Calculated properties

Compound	Space group	System	Theory	Mean distance to the nearest neighbour [Å]	Shortest distance from Sn to its first shell of neighbours [Å]	Longest distance from Sn to its first shell of neighbours [Å]
SnGeSi	Cm	+2.4% (100) biaxial strain, out-of-plane dimension fixed	GGA-PBE	2.553	2.616	2.829